Simulation summary

We ran ωB97X-D3(BJ) on the gas-phase protolysis Ga(C2H5)2(OH) + H2O → Ga(C2H5)(OH)2 + C2H6 and found that its distance between the Ga and C atoms of the reacting bond in the first reactant is 1.97 Å, its MBO of the reacting Ga–C bond in reactant 1 is 1.02, its q_Hirshfeld(Ga) in the first reactant is 0.54 e, its H–O bond length (reacting bond, second reactant) is 0.96 Å and its H–O Mayer bond order in the second reactant (reacting bond) is 1.00.

When an F atom (bonded to C; F-C 1.30 Å; one of 2 alike) of intact adsorbed hexafluorobutadiene on pristine AlN(10-10) (surface coverage 1.08 nm⁻²) is calculated with PBEsol ΔSCF on r2SCAN+rVV10 geometries (remark: its lab check passed, but had no case like this; at best metastable, as a reacted form is lower), the E_B(F 1s) (adsorbate-free surface E_vac = 0, calibrated to one experimental line) is 693.50 eV.

When a Ta–C defect pair (Ta_{Hf}–C_{O}) in hafnium oxide (Pca21) (charge 0, spin 1/2, on the O site with 3 Hf at a mean 2.10 Å, about C1 symmetry, nucleus: O with 2 Hf at 2.05 to 2.16 Å and 1 Ta at 2.11 Å, 2.69 Å from the atom with the most spin) is calculated with PBEsol on HSE06 geometries (remark: this charge is never the stable one; the electron may be partly the host's own), the Fermi contact hyperfine coupling a_iso of ¹⁷O is -6.87 MHz, the ¹⁷O anisotropic HFCC A_aniso (A∥ = A_iso + 2A_aniso) is -7.45 MHz, the ¹⁷O C_Q is 1.90 MHz and the ∫(ρ↑ − ρ↓) dV over the atom's Voronoi cell is 0.047 electrons.

When the etch step (*O)2SiF2 + HCOOH(g) → (*O)SiF2(OCHO) + *OH (HCOOH breaking the Si-O back bond; once the site has reacted with 1 HF) on (101) surface of α-cristobalite SiO2 with a single-silanol density of 4.9 nm⁻² (lateral cell size: 1.63 nm²) is calculated with HSE06-D3(BJ)//r2SCAN+rVV10 with a CCSD(T) cluster correction (remark: r2SCAN+rVV10 missed its lab check on barriers; a higher saddle may lie on the way), the activation energy E_a with respect to the adsorbed reactant state is 1.01 eV, the E_TS (relative to separated reactants) is 0.37 eV and the reverse barrier is 0.23 eV.

When Sb substituting for Se (Sb_{Se}) in rock-salt lead selenide (Fm-3m) is calculated with DD-RSH-CAM, the nearest-neighbour Sb–Pb distance, charge state -1 is 3.01 Å and the off-center distance of the Sb dopant, charge state -1 is 0.06 Å.

We ran r2SCAN with HSE06 band edges on Ru substituting for Sn (Ru_{Sn}) in inverse spinel zinc orthostannate (P4122) (remark: less sure for a partly filled d or f shell; the host's gap may be too narrow) and found that its donor level (+/0) above E_v is 2.04 eV and its donor level (+/0) below E_c is 1.23 eV.

We ran HSE06-D3(BJ)//r2SCAN+rVV10 on the reaction H2(g) + C2H5* → H* + C2H6(g) (exchange with a surface group; the molecule's H atom bonds to the surface group's C atom, and the rest of the molecule stays on the surface) at a surface Ga atom on otherwise uncovered (11-20) surface of GaN (H* on an N next to the site, 1.14 nm² cell) (remark: not checked against measurements) and found that its energy barrier measured from the adsorbed state is 1.11 eV, its TS energy vs. separated reactants is 0.90 eV, its energy barrier of the reverse surface reaction, from adsorbed products is 1.04 eV and its overall energy barrier including desorption (largest rise from any state to a later one) is 1.11 eV.

When an In atom (neighbours O at 2.10, 2.20, 2.21 and 2.22 Å; nearest metal Ga at 3.07 Å; 3.54 Å from the defect) with the most spin in its sphere at interstitial H (charge 0; as a hydroxyl; nearest metals Ga at 2.4 Å, Zn at 2.6 Å, In at 2.7 Å, Ga at 3.2 Å and Zn at 3.2 Å) in amorphous InGaZnO4 with a low mass density of 4.75 g cm⁻³ is calculated with HSE06 on r2SCAN geometries (remark: not checked against measurements; a learned potential made the glass; it may ionize in a larger cell; this method's Ga and In couplings were 30 to 70% too small in two measured radicals; the isotropic part lacks core polarization), the isotropic part of the ¹¹⁵In hyperfine tensor is 6527 MHz, the ¹¹⁵In hyperfine interaction along the principal axis of weakest coupling is 6433 MHz, the second-strongest principal hyperfine coupling to the indium-115 nucleus is 6437 MHz and the ¹¹⁵In hyperfine interaction along the principal axis of strongest coupling is 6712 MHz.

When the B step (close-packed, with a triangular microfacet) on the Ti-ended (111) surface of TiN (Fm-3m) (unreconstructed, one layer high, from the vicinal (553) surface with terraces 11.2 Å wide, lowest-energy edge termination in PBEsol at midway chemical potentials, whose least coordinated atom is Ti with 3 neighbours, with 0.67 more N atoms per period than the crystal and its terraces would have, for the Ti atom with 4 neighbours within 2.53 Å) is calculated with PBEsol, the outward displacement from the bulk position normal to the vicinal surface is -0.06 Å, the mean bond strain with respect to the bulk crystal is -2.4 % and the occupied d-band center relative to the Fermi level is -2.89 eV.

We ran PBEsol on r2SCAN geometries on indium interstitial in amorphous Ta3N5 (E_F at midgap) (remark: not checked against measurements; a learned potential made the glass) and found that its most stable charge state is 3 e.

We ran HSE06 on r2SCAN geometries on a Ga atom (bonded to 5 O; 3.03 Å from the defect) at interstitial H (charge -1; as a hydroxyl; nearest metals Ga at 2.4 Å, In at 2.7 Å, In at 2.8 Å, Ga at 3.0 Å and Ga at 3.1 Å) in amorphous In-Ga-O with In:Ga = 1:1 (remark: such values missed their lab check; a learned potential made the glass; it may ionize in a larger cell; metals trap two of the electrons, and in HSE06 such forms are almost never as stable as charge +1) and found that its ⁷¹Ga C_Q is 21.0 MHz.

We ran r2SCAN+rVV10 on polar orthorhombic (Pca21) ZrO2 with Ge on 3.12% of the cation sites and Ce on 3.12% of the cation sites (stress-free, one quasi-random Zr30GeCeO64 cell, single domain, axis 1 the long one and 3 along the polarization as counted from fluorite) (remark: not checked against measurements) and found that its elastic tensor component C44 is 82 GPa, its elastic tensor component C55 is 78 GPa and its elastic tensor component C66 is 113 GPa.

We ran HSE06 on r2SCAN geometries on I-doped wurtzite CdS (P6₃mc) with 6.25% of the S sites replaced by I (1.2×10²¹ cm⁻³) (periodic doping, neutral charge state, lattice vectors held at pristine r2SCAN+rVV10 values, SOC off) (remark: this method missed its lab check) and found that its calculated band-gap change ΔE_g for jellium electron doping of the pure host to the same carrier concentration is -0.145 eV, its absorption-edge upshift ΔE (undoped host + jellium, same electron concentration n) is 1.536 eV, its optical mass of the pristine host at the same free-electron density with compensating jellium is 0.469 m0 and its unscreened plasma energy ħω_p of the undoped host at the same electron density in jellium is 1.92 eV.

We ran rev-vdW-DF2 on RuCl2(CO)3 adsorbed on Ru(0001) already carrying 12.6 Si adatoms per square nanometre (periodic surface cell of 1.59 square nanometres) (remark: the surface itself rearranges; an adsorbed state may be short-lived; it may split as it lands; the layer has a lower arrangement that the search missed; the search may have missed a lower arrangement of the layer) and found that its closest Ru(ads)–Si(surf) contact is 2.54 Å, its closest C(ads)–Si(surf) contact is 2.02 Å, its closest Cl(ads)–Si(surf) contact is 2.15 Å, its longest intra-adsorbate Ru-C bond length is 1.98 Å, its longest intra-adsorbate C-O bond length is 1.19 Å and its longest intra-adsorbate Ru-Cl bond length is 2.74 Å.

We ran rev-vdW-DF2 on an ordered monolayer of the alcohol C10H5F17O (R-OH → RO* + ½ H2, R = 1H,1H,2H,2H-perfluorodecyl) on unmodified aluminum (111) (surface density 3.63 molecules per nm², 1 in each cell) (remark: not checked against measurements; a thicker slab binds a little more weakly) and found that its average reaction energy per adsorbate (uncoated surface and gas as reference, negative = favourable) is -1.69 eV and its SAM formation energy per area vs the unfunctionalized surface and gas-phase precursor (favorable when negative) is -6.1 eV/nm².

We ran r2SCAN on a Ga atom (bonded to 4 O; 3.74 Å from the defect) at an O vacancy (charge +2; the missing O was bonded to 2 In and 1 Ga; nearest metals Ga at 2.1 Å, In at 2.4 Å, In at 2.4 Å, In at 3.5 Å and Ga at 3.7 Å) in amorphous 3:2:1 indium-gallium-zinc oxide (remark: not checked against measurements; a learned potential made the glass; without the cell's charged background, about 0.2 eV higher per unit of positive charge; with the core hole its sign may differ) and found that its initial-state chemical shift of the Ga 1s binding energy from its mean in the defect-free film is -0.26 eV and its Ga 1s binding energy shift in the initial-state approximation, relative to the same atom without the defect is 0.20 eV.